First-principles data

| crystal | space group | system | functional | density of states within about 0.4 eV of the Fermi level [states/eV per atom] |
|---|---|---|---|---|
| WC-type MoN | P-6m2 | Sc substituting for Mo, 12.5% Sc | HSE12s | 0.347 |